Simulation summary

Q: What does DFT (PBEsol) give for orthorhombic ZrHf₃N₄ [Pmmm]?
A: The calculated band gap is 0.00 eV.